DFT results

compound & system & method & remark & result & experiment \\
\hline
Fe$_2$CoO$_3$ & (001) thin film, ~13 Å thick, outermost Fe replaced by Sn & PBE+U & - & density of states within about 0.2 eV of the Fermi level 0.174 states/eV per atom; spin polarisation near the Fermi level -99.40 %; largest spin moment on one atom 3.664 μB & - \\
L12 AlFe$_3$ & (111) surface, 4.2-Å-thick slab & GGA-PBE & doubtful: it includes the strain energy of another functional's geometry & surface energy 2.0 J/m² & - \\
c-Si & (001) surface, 8.2 Å slab, dangling bonds saturated with H & DFT-LDA & - & ionization energy 5.2 eV & - \\
wurtzite AlN & (10-10) surface, 8.1-Å-thick slab & SCAN & - & ionization energy 5.9 eV & AlN (P63mc): ionisation energy = 9.5 eV (air-exposed epitaxial film, unchanged after sputter and anneal, synchrotron ARUPS) \\